Computed values

When Al2Ga2N3P in P3m1 (at 5 GPa) is calculated with PET-OMat-S (machine-learned potential) (remark: without LO-TO splitting), the top optical phonon is 711 cm⁻¹.
When AlGa5P4Sb2 in Pmm2 is calculated with GGA-PBEsol, the bulk modulus is 72 GPa.
We ran r²SCAN on PdCoMn4Ta6 in I4/mmm and found that its lowest optical phonon at the zone centre (negative if imaginary) is 70.84 cm⁻¹.
We ran r²SCAN on D022 Al3Hf in I4/mmm and found that its density of states within about 0.2 eV of the Fermi level is 0.299 states/eV per atom and its mean Fermi velocity is 6.920 10⁵ m/s.
When CuSrSi3 in I4mm is calculated with r²SCAN, the resistivity times mean free path, ρλ (along c) is 66.61 10⁻¹⁶ Ω m².
When CuPt8 in I4/mmm is calculated with r2SCAN+D3(BJ)-ATM+SOC, the density of states within about 0.2 eV of the Fermi level is 1.124 states/eV per atom.
When Nb2AuC in R-3m is calculated with r2SCAN-L, the density of states within about 0.2 eV of the Fermi level is 0.529 states/eV per atom and the mean Fermi velocity is 4.525 10⁵ m/s.
When Mo2Ta in P4/nmm is calculated with HSE, the calculated band gap is 0.00 eV.